| Crystal | Space group | Theory | Formation energy per atom [eV/atom] |
|---|---|---|---|
| ScZr2P | Cmcm | PET-MAD-S 1.6 (machine-learned potential) | -0.91 |